DFT results

Formula, Method, Pt-N bond length in the first product (bond formed by the reaction) [Å], BO_Mayer(Pt–N) of the new bond in product 1, q_Hirshfeld(Pt) in product 1 [e], Distance between the newly bonded H and C atoms in the second product [Å], BO_Mayer(H–C) of the new bond in product 2
the gas-phase protolysis Pt(CH3)3Cp + N2H4 → Pt(NH2NH)(CH3)2Cp + CH4, ωB97X-D3(BJ), 2.01, 0.91, 0.51, 1.10, 1.00